First-principles data

A Zn atom (in C2H5Zn; bonded to C, and to 2 O of the surface) of the adsorbed product of the step O-H* + ZnEt2 → O-ZnEt* + C2H6 on OH- and H-passivated Ge(100)-2×1 (one of each per dimer, OH lining one side of the row and H the other) (surface coverage 0.78 nm⁻²) was studied in PBEsol ΔSCF on r2SCAN+rVV10 geometries (remark: its lab check passed, but had no case like this; its calibration, in a metal, may not carry over; the product may have lower forms), where its Zn 2p3/2 binding energy (referenced to the vacuum level of the adsorbate-free surface, calibrated to one measured line) equals 1026.55 eV.

A surface Zn atom (bonded to 3 O, and to I of the adsorbate; level with the adsorbate-free surface's top heavy atom) beside reacted SiH2I2 (split into H2ISi (on O and Zn) and I (on Zn)) on bare wurtzite ZnO(10-10) (coverage 0.75 per nm²) was studied in HSE06 ΔSCF on r2SCAN+rVV10 geometries (remark: its lab check passed, but had no case like this; its calibration, in a metal, may not carry over; other products may be lower), where its Zn 2p3/2 binding energy (referenced to the vacuum level of the adsorbate-free surface, calibrated to one measured line) equals 1026.49 eV.